{"formula": "SrAuP", "sg": "I41md", "case": "(100) surface, 10.7 Å film", "xc": "r2SCAN+D3(BJ)", "E_vac − EF [eV]": 3.3}
{"formula": "Pd8Zn2Sb(110) surface", "sg": "No. 12", "case": "3.9 Å thick film", "xc": "r2SCAN+SOC", "E_vac − EF [eV]": 4.7}